Simulation summary

ordered Cd0.5Zn0.5S2 (P21/c) by r2SCAN -> density 4.38 g/cm³, energy above competing phases 110 meV/atom, cohesive energy 2.86 eV/atom
ZnCu6Pd (Fm-3m) by r2SCAN -> density 9.42 g/cm³, energy above competing phases 70 meV/atom, cohesive energy 3.70 eV/atom, states at Fermi level 0.28 per eV per atom
magnesium wolframate (C2/m) by r2SCAN+U -> density 5.93 g/cm³, energy above competing phases 38 meV/atom [measured: MgWO4 (P2/c): density 6.89 g/cm³]
tetragonal potassium azide (I4/mcm) by r2SCAN -> density 2.06 g/cm³, energy above competing phases -30 meV/atom, cohesive energy 4.00 eV/atom [measured: density 2.045 g/cm³]
Mg4PdPtAg2 (P4/mmm) by r2SCAN+rVV10 -> density 7.73 g/cm³, energy above competing phases 6 meV/atom, cohesive energy 3.52 eV/atom, states at Fermi level 0.32 per eV per atom
Ba4Bi2Cd2O10(O2) (P1) by r2SCAN -> density 7.15 g/cm³, energy above competing phases 73 meV/atom, cohesive energy 4.27 eV/atom
V3AuBa5O12 (P63/m) by r2SCAN+U -> density 5.35 g/cm³
trinickel boride (R-3c) by PBEsol -> density 7.98 g/cm³, energy above competing phases 190 meV/atom, states at Fermi level 0.40 per eV per atom [measured: Ni3B (Pnma): density 8.17 g/cm³ (298 K)]
BaSr4MgSiTe4 (P4/nmm) by r2SCAN -> density 4.43 g/cm³, energy above competing phases 37 meV/atom, cohesive energy 3.84 eV/atom, states at Fermi level 0.08 per eV per atom
Sm3Ni6Sb5 (P21/m) by r2SCAN+rVV10 -> density 8.90 g/cm³, energy above competing phases -2 meV/atom, states at Fermi level 0.49 per eV per atom
Mo4BS8Cl3 (P-6) by r2SCAN+rVV10 -> density 3.73 g/cm³, energy above competing phases 16 meV/atom, cohesive energy 4.70 eV/atom
Al2Y6N (Fm-3m) by r2SCAN -> density 4.50 g/cm³, energy above competing phases 76 meV/atom, cohesive energy 4.70 eV/atom, states at Fermi level 0.84 per eV per atom